## ordered AlP0.8As0.2 (I-4, tetragonal)
HSE06@PBE results
computed band gap Eg: 2.28 eV